Calculated properties

NaCu(SO4)F (C2/c) by DFT-r2SCAN => atomic volume 11.6 Å3/atom
Y4TiSb5 (R-3m) by r2SCAN+rVV10 => atomic volume 28.0 Å3/atom
Ba2C (P2_1/c) by DFT-r2SCAN => formation energy per atom 0.56 eV/atom
FeS (Fmmm) by DFT-r2SCAN => B0 45 GPa [observed: FeS (troilite, P-62c): bulk modulus 82 GPa (single crystal, diamond-anvil XRD)]
W6Ge (Cmcm) by DFT-r2SCAN => crystal density 17.10 g/cc, formation energy ΔEcp relative to the most competing phases 113 meV per atom, crystal binding energy relative to isolated atoms 7.27 eV/atom, density of states at the Fermi level 0.43 per eV per atom
Ti2TaN2 (Cmce) by DFT-r2SCAN => total magnetic moment per atom 0.00 μ_B/atom
Be2Al3BO8 (P2_1/m) by DFT-r2SCAN => total magnetic moment per atom 0.00 μ_B/atom
VTe (P63/mmc) by DFT-HSE06 => calculated smallest direct gap 1.35 eV, calculated electronic band gap Eg with SOC included 1.21 eV
Sc6Ga2BC (Fm-3m) by DFT-PBEsol => crystal density 3.94 g/cc, formation energy ΔEcp relative to the most competing phases 123 meV per atom, density of states at the Fermi level 0.71 per eV per atom
CuW2O6 (Immm) by DFT-r2SCAN => crystal density 8.48 g/cc, formation energy ΔEcp relative to the most competing phases 100 meV per atom, crystal binding energy relative to isolated atoms 6.05 eV/atom, density of states at the Fermi level 0.19 per eV per atom
HfMoO5 (P21/c) by HSE06+D3 => calculated smallest direct gap 3.99 eV, crystal density 7.02 g/cc
CrNbVO6 (P4_2nm) by r2SCANh => band gap calculated with the r2SCANh hybrid functional 1.71 eV, offset of the lowest direct bandgap above the fundamental bandgap with the r2SCANh hybrid functional 0.09 eV
Ca3Ru (R-3m) by DFT-r2SCAN => formation energy per atom 0.03 eV/atom
Be8SiC5 (P-4m2) by DFT-HSE06 => calculated smallest direct gap 1.55 eV
Bi2CrMoO6 (R3) by DFT-r2SCAN => total magnetic moment per atom 0.00 μ_B/atom
CaNi4Si4 (I4/m), (001) facet, NSP calculation by DFT-r2SCAN => specific surface energy 1.41 J m-2